{"formula": "NaLaSn", "sg": "F-43m", "xc": "r2SCAN", "calculated energy gap [eV]": 0.72}
{"formula": "hexagonal ZrRaSe3", "sg": "P63/mmc, no. 194", "xc": "r2SCAN+rVV10", "formation energy [eV atom⁻¹]": -1.89}
{"formula": "monoclinic Al2MnNiAg4O8", "sg": "P2/m, no. 10", "xc": "r2SCAN+U", "mean atomic volume [Å^3/atom]": 11.4}
{"formula": "InS9", "sg": "P-3", "xc": "HSE06", "magnetic moment [μB per atom]": 0.00}
{"formula": "monoclinic Hf3CN(001) slab", "sg": "C2/m, no. 12", "xc": "r2SCAN", "surface energy [J/m2]": 2.36}
{"formula": "orthorhombic RhTe2", "sg": "Pnnm, no. 58", "xc": "r2SCAN, from the optical spectrum", "ħω_p (Drude) [eV]": 4.19}
{"formula": "cubic Os2Y", "sg": "Fd-3m, no. 227", "xc": "r2SCAN", "G [GPa]": 29.6, "E [GPa]": 84.9}
{"formula": "monoclinic Ta7Cu6LuO22(10-1) slab", "sg": "P2/c, no. 13", "xc": "r2SCAN+U", "remark": "may be polar", "surface energy [J/m2]": 1.23}
{"formula": "hexagonal RhNbGe", "sg": "P-62m, no. 189", "xc": "Boltzmann equation in r2SCAN+rVV10", "relative coherence contribution to the lattice thermal conductivity at room temperature (BTE, r2SCAN) [%]": 5.87, "mean relative spectral width of the phonon modes at room temperature from Boltzmann transport theory at the r²SCAN level [%]": 1.61}
{"formula": "hexagonal Nb3BaO6", "sg": "P-62m, no. 189", "xc": "G₀W₀@r2SCAN", "reduction in band dispersion at E_F by G₀W₀ corrections to r²SCAN [%]": -3, "G0W0 occupied bandwidth (r2SCAN starting point) [eV]": 0.73, "G0W0 quasiparticle weight at the Fermi level (r2SCAN starting point)": 0.59}
{"formula": "triclinic V2Ti4O11", "sg": "P-1, no. 2", "case": "temperature: 300", "xc": "Boltzmann equation in r2SCAN+U", "remark": "without scattering by spins", "directionally averaged κ_L at room temperature (BTE, r2SCAN+U) [W m-1 K-1]": 4.34, "lattice thermal conductivity along the least conductive direction at room temperature (BTE, r2SCAN+U) [W m-1 K-1]": 3.79, "ratio of maximum to minimum directional lattice thermal conductivity at room temperature from the Boltzmann transport equation with r2SCAN+U": 1.34}
{"formula": "rhombohedral SnGa5KP6", "sg": "R3m, no. 160", "xc": "HSE06", "calculated energy gap [eV]": 0.99}